Computed values

(101) surface of α-cristobalite SiO₂ with a single-silanol density of 4.9 nm⁻², surface O atom (bonded to Si, and to Hf of the adsorbate; 0.3 Å below the adsorbate-free surface's top heavy atom) beside reacted Hf(OiPr)4 (turned into C12H29HfO4 (with H from the slab, on O)), areal coverage of 0.61 per square nanometer by r2SCAN+rVV10 (remark: other products may be lower) → d(O–Si) 1.58 Å, bond length between surface O and adsorbate Hf 2.06 Å